TASK predicts that Li4Zn3Si2O8(O2) [C2221] has a calculated E$_{g}$^dir − E$_{g}$ (TASK) of 0.04 eV. TASK gives rhombohedral barium carbodiimide a calculated E$_{g}$^dir − E$_{g}$ (TASK) of 0.01 eV.